EtSH adsorbed on amorphous SiO2 with 4.1 OH per nm², molecular adsorbate, areal density 0.69 nm⁻²
functional: r²SCAN+rVV10
remark: this method missed its lab check; one small patch, and a learned potential made the glass; the surface is metastable, as it has a lower form
electronic adsorption energy ΔE_ads, exothermic negative: -0.74 eV